First-principles data

AlHBr2 on the Al-terminated (110) surface of Al3Ti; detailed balance with unit sticking on rev-vdW-DF2 (remark: this method missed its lab check on binding energies); log10(k_des/s⁻¹) at 200 °C: -4.6; log10(k_des/s⁻¹) at 300 °C: -0.9; log10(k_des/s⁻¹) at 400 °C: 1.7
gas-phase dissociative electron attachment e⁻ + Mo(EtCp)(CO)2 → Mo(EtCp)(CO)⁻ + CO; B2GP-PLYP-D3(BJ)//ωB97X-D3(BJ) (remark: not checked against measurements; a ground state's spin is unsure; spin-contaminated; an electronic state is unsure); reaction threshold energy from thermochemistry at 0 K: 1.55 eV
the gas-phase dissociative ionization e⁻ + CF3OO → CF3O⁺ (much stretched) + O + 2 e⁻, parent molecule: trifluoromethylperoxyl radical; r2SCAN-D4//ωB97X-D3(BJ) (remark: not checked against measurements; DFT may falsely share the charge between the ion's pieces); reaction threshold energy from thermochemistry at 0 K: 15.42 eV
clean MgO(100), reaction Mg* + 2 HCOOH(g) → Mg vacancy holding 2 H + Mg(HCOO)2(g) at a top Mg atom (originally bonded to 5 O), 1.41 nm^2 surface supercell; ωB97M-V//r2SCAN+rVV10 (remark: r2SCAN+rVV10 missed its lab check on which materials etch); overall reaction energy per removed atom: 0.65 eV
ionizing collision of an electron with a free FeI molecule yielding Fe + I⁺ + 2e; B2GP-PLYP-D3(BJ)//ωB97X-D3(BJ) (remark: not checked against measurements; includes a large, rough spin-orbit shift; a ground state's spin is unsure); reaction threshold energy from thermochemistry at 0 K: 12.38 eV
bare m-WO3(001) surface, ordered monolayer of the carboxylic acid C3H6O2 (R-COOH → RCOO* + H*, R = ethyl, H* on a surface anion), packing density 3.69 molecules/nm², 2 per supercell; BEEF-vdW on rev-vdW-DF2 geometries (remark: this kind of calculation missed its lab check; such changes were mostly too negative; protons moved, so the layer isn't quite the equation's product); ΔΦ (vacuum level shift, no band bending): -2.02 eV
adlayer of SiH on the Si termination of CoSi2(111), cell cross-section 1.12 nm^2; RPBE//rev-vdW-DF2 (remark: not checked against measurements); average formation energy per adsorbate with respect to SiH4 and H2 gases, 0.9 adsorbates/nm²: -0.57 eV; average formation energy per adsorbate with respect to SiH4 and H2 gases, 2.7 adsorbates/nm²: -0.59 eV; average formation energy per adsorbate with respect to SiH4 and H2 gases, 5.4 adsorbates/nm²: -0.44 eV; average formation energy per adsorbate with respect to SiH4 and H2 gases, 8.1 adsorbates/nm²: -0.41 eV; average formation energy per adsorbate with respect to SiH4 and H2 gases, 9.0 adsorbates/nm²: -0.33 eV; average formation energy per adsorbate with respect to SiH4 and H2 gases, 9.9 adsorbates/nm²: -0.24 eV
dried amorphous SiO2, with strained, exposed Si and 1.4 free OH per nm², Cl atom (in Cl4MoO; bonded to Mo; accepting an H bond from O; one of 4 alike) of reacted MoOCl4 (inserted into a surface Si-O bond), coverage 0.69 per nm²; PBEsol ΔSCF on r2SCAN+rVV10 geometries (remark: not checked against measurements; one small patch, and a learned potential made the glass; the surface is metastable, as it has a lower form; other products may be lower); Cl 2p3/2 BE shift (reference: Cl attached to Mo in MoOCl4 vapor): -1.23 eV
beta-Ga2O3 (space group C2/m), gallium vacancy adjacent to a silicon-on-gallium substitution (VGa–SiGa), charge -1, spin 1/2, on the Ga site with 4 O at a mean 1.84 Å and the Ga site with 4 O at a mean 1.84 Å, about Cs symmetry, nucleus: Ga with 6 O at 1.91 to 2.12 Å, 2.01 Å from the atom with the most spin; PBEsol on HSE06 geometries (remark: this charge is never the stable one); ⁶⁹Ga quadrupole coupling constant: 13.1 MHz; Voronoi spin population of the atom: -0.005 electrons
F at the Σ17 (530)[001] symmetric tilt grain boundary in bcc Mo, one solute atom per 0.87 nm²; r2SCAN meta-GGA (remark: not checked against measurements); free-surface segregation energy, ΔE_seg^FS, relative to substitutional solute in bulk Mo, with the solute where cleavage leaves it (negative = segregation favored): -5.44 eV
monoclinic HfO2 (space group P21/c), Al on Hf's site, charge 0, spin 1/2, about C1 symmetry, nucleus: O with 3 Hf at 2.03 to 2.16 Å, 2.94 Å from the atom with the most spin; r2SCAN on HSE06 geometries (remark: a lower, rearranged state exists); e²qQ/h for ¹⁷O: -0.99 MHz; Voronoi spin population of the atom: 0.031 electrons
gas-phase reaction SiH2I2 → SiI2 + H2; r2SCAN+rVV10//PBE0-D3(BJ) (remark: not checked against measurements); molar enthalpy of reaction at 298 K: 141.2 kJ/mol
gaseous OsF2, name: osmium difluoride; ωB97X-D3(BJ); ZPE correction: 0.101 eV
rutile TiO2 with 1 Ti replaced by Ge in a supercell of 8 formula units, (001) epitaxial film at a biaxial misfit strain of 0%, C2/m phase; DFT (PBEsol) (remark: not checked against measurements); lowest optical phonon frequency at q = 0 (24-atom cell, no non-analytic correction): 55 1/cm; max. optical phonon freq. at Γ (24-atom cell, no NAC): 799 1/cm
amorphous Al2O3 film surface with an areal OH density of 7.2/nm², reaction O-H* + GaCl3 → O-GaCl2* + HCl at a full inhibitor layer of (dimethylamino)trimethylsilane (bound by SiMe3(NMe2) + H* → SiC3H9* + C2H7N; 2.7 per nm²), 1.11 nm² surface unit cell, gas-phase pressure of 10 Pa; transition-state theory on r2SCAN+rVV10 (remark: not checked against measurements; one patch of a glass that a learned potential made; the slab has a lower form; with estimated vibrations); log10 of the net turnover frequency in s⁻¹ at 150 °C, neglecting competing reactions: -1.1; log10 of the net turnover frequency in s⁻¹ at 250 °C, neglecting competing reactions: 0.8; log10 of the net turnover frequency in s⁻¹ at 350 °C, neglecting competing reactions: 0.6
an O vacancy with added H near the interface of amorphous SiO2 on amorphous InGaZnO4 (model 2), 2.3 Å into the amorphous InGaZnO4 from interface 1; r2SCAN meta-GGA (remark: one site in one model; the defect moves or rebonds away from this site; an unsure charge correction; a lower structure may be missing; the passivant doesn't stay bonded at the defect; a nearby site is lower; a lower state of another sort isn't counted; includes a wider rearrangement of the stack; not checked against measurements); E_b (positive if bound) vs. interstitial H 5.0 Å into amorphous InGaZnO4, E_F at the valence band maximum of amorphous InGaZnO4: -0.01 eV; H binding energy relative to interstitial H 5.0 Å into a-InGaZnO4, positive if bound, E_F at midgap of a-InGaZnO4: -0.01 eV; hydrogen binding energy with respect to interstitial H 5.0 Å into amorphous InGaZnO4 (positive = bound), Fermi level at the conduction-band minimum of amorphous InGaZnO4: -0.01 eV
Si(001)-(2×1) with no spectator adsorbates around the reaction site, reaction GaCH3* → Ga* + CH3* (decomposition of an adsorbed fragment; the group's CH3 moves to a surface Si atom that is two bonds from its site) bridging the two atoms of one dimer (Si and Si), periodic surface cell, 2.36 nm²; RPBE//r2SCAN+rVV10 (remark: r2SCAN+rVV10 missed its lab check on barriers; the surface rearranged as it relaxed); activation energy from the start of the reaction path: 0.90 eV; backward reaction barrier: 1.93 eV
gas-phase dipolar dissociation e⁻ + Cu(O2CH) → Cu⁺ + O2CH⁻ + e⁻; PBE0-D3(BJ)//ωB97X-D3(BJ) (remark: not checked against measurements); reaction threshold energy from thermochemistry at 0 K: 7.98 eV
the reaction SiF2I* → SiFI* + F* on Ni/Si-terminated NiSi(010) (axes b < a < c); harmonic transition-state theory on r2SCAN+rVV10//rev-vdW-DF2 (remark: the same calculation in rev-vdW-DF2 missed its lab check on barriers); log10 of the rate constant of the forward reaction in s⁻¹ at 200 °C: 8.0; log10 of the rate constant of the forward reaction in s⁻¹ at 300 °C: 8.8; log10 of the rate constant of the forward reaction in s⁻¹ at 400 °C: 9.4; log10(k_rev/s⁻¹) at 300 °C, per site at unit coverages: 2.1
dissociative attachment process e + MoO2I2 → O + MoOI2⁻ in the gas phase; B2GP-PLYP-D3(BJ)//ωB97X-D3(BJ) (remark: not checked against measurements); reaction threshold energy from thermochemistry at 0 K: 4.17 eV
reaction Ru(acac)3(g) + SiH3CH3(g) → RuSi(s) + 2 CH2CCCCH2(g) + 6 CO(g) + 19/2 H2(g), acac: acetylacetonate; RPBE//rev-vdW-DF2 (remark: this method missed its lab check, putting depositions too far uphill); electronic energy of reaction: 13.63 eV; free energy change of the reaction at 200 °C, 1 bar of each gas: 0.70 eV; free energy change of the reaction at 300 °C, 1 bar of each gas: -1.50 eV; free energy change of the reaction at 400 °C, 1 bar of each gas: -3.71 eV
amorphous Al2O3 on β-Ga2O3(-201), O atom (bonded to 4 Al at 1.78 to 2.10 Å; 3.2 Å into the amorphous Al2O3 from the interface) in a stack; PBEsol ΔSCF on HSE06 geometries (remark: atoms' shifts narrowly missed their lab check; one small model of the interface; the glass has partly ordered; includes this model's interface dipole); ΔE_B(O 1s) relative to the average inside β-Ga2O3: 0.30 eV; initial-state part of the O 1s shift (relative to the mean line inside the β-Ga2O3): -0.56 eV; final-state (screening) part of the O 1s shift (relative to the mean line inside the β-Ga2O3): 0.86 eV
aqueous-phase oxidation by peroxyacetic acid of the Si-Si bond in silicon modeled as a SiH2(OH)-SiH2F cluster, 3 addl. explicit H2O, 1 M etchant, alt. path (not lowest found), stepwise oxidation; r2SCAN-D4/SMD//B3LYP-D4 (remark: this method missed its lab check); largest free energy barrier at 25 °C measured from the reactants or any preceding minimum: 43.1 kJ/mol
surface reaction Al(C2H5)(ads) + H(ads) → Al(ads) + C2H6(ads) on Al/Ni-terminated NiAl(110); RPBE//rev-vdW-DF2; E_act vs. separately adsorbed reactants: 1.83 eV